Calculated properties

We ran DFT-PBEsol on Ta2Pd [I4/mmm] (remark: doubtful: the cell is unstable against strain in DFT) and found that its elastic constant C11 is 339.1 GPa, its elastic constant C12 is 151.6 GPa, its elastic constant C13 is 160.2 GPa, its elastic constant C33 is 365.4 GPa and its elastic constant C44 is 74.26 GPa. We ran mBEEF on Cs2N3Br [P4/mbm] (remark: doubtful) and found that its electron band mass is 0.80 mₑ.